First-principles data

| Formula | Symmetry | Case | Functional | Remark | Result |
|---|---|---|---|---|---|
| TaNb6Pd | Pm-3 | - | DFT-PBEsol | - | Poisson's ratio (Hill average) 0.359; longitudinal speed of sound in a polycrystal 5.213 km/s; transverse speed of sound in a polycrystal 2.447 km/s; elastic Debye temperature 316.4 K |
| PbSnTe2 | R3m | -2.4% uniaxial strain along [1-100] | r2SCAN+rVV10 | doubtful: the gap is so narrow that the bands may be crossed or inverted | computed smallest direct gap 1.104 eV |
| Zr2SiAsTe2 | P-4m2, No. 115 | at the lattice parameters of Zr2GeAsTe2 | HSE06+D3(BJ) | without LO-TO splitting | highest zone-center phonon 344 cm⁻¹ |
| CdCo2P2 | I4/mmm, No. 139 | (100) plane strained biaxially by +1.5% | DFT-PBEsol | - | volume 13.2 Å³ per atom |
| RbNaCu2Se2 | P-3m1, No. 164 | - | PET-OMat-S (machine-learned potential) | - | shear modulus (Hill average) 20.45 GPa; Young's modulus (Hill average) 51.75 GPa; elastic constant C11 100.5 GPa; elastic constant C12 35.49 GPa; elastic constant C13 16.73 GPa; elastic constant C33 37.89 GPa |
| CoCu2Al | Pmmm, No. 47 | - | DFT-PBEsol | - | bulk modulus 179 GPa |
| TaNb2N | C2/m | - | DFT-PBEsol | - | transverse speed of sound in a polycrystal 2.916 km/s; elastic Debye temperature 398.6 K |
| ordered Zr0.5Ti0.5Se2 | P2/m, No. 10 | (100) plane strained biaxially by +1.5% | HSE06+D3(BJ) | - | lowest optical phonon at the zone centre (negative if imaginary) 62.21 cm⁻¹ |